{"formula": "Zr8Cu2AsP", "sg": "P4/m", "case": "at 10 GPa", "xc": "r²SCAN", "cell parameter a [angstrom]": 6.374, "lattice parameter c [angstrom]": 10.57, "volumetric mass density [g cm⁻³]": 7.445, "average nearest-neighbor distance ⟨dNN⟩ [angstrom]": 2.696, "distance from zirconium to the closest atom in its first coordination shell [angstrom]": 2.710, "d_max from Zr to its first coordination shell [angstrom]": 3.446}
{"formula": "intermetallic PtCo4Pd", "sg": "P3m1", "xc": "GGA-PBEsol", "cell parameter a [angstrom]": 2.603, "lattice parameter c [angstrom]": 12.41, "volumetric mass density [g cm⁻³]": 12.24, "average nearest-neighbor distance ⟨dNN⟩ [angstrom]": 2.469}
{"formula": "MnAl2Ga", "sg": "P63/mmc", "case": "spins parallel", "xc": "GGA-PBEsol", "cell parameter a [angstrom]": 4.122, "lattice parameter c [angstrom]": 7.871, "volumetric mass density [g cm⁻³]": 5.123, "average nearest-neighbor distance ⟨dNN⟩ [angstrom]": 2.474}
{"formula": "intermetallic TiNbCo4", "sg": "F-43m", "xc": "r²SCAN", "cell parameter a [angstrom]": 6.717, "volumetric mass density [g cm⁻³]": 8.253, "average nearest-neighbor distance ⟨dNN⟩ [angstrom]": 2.511}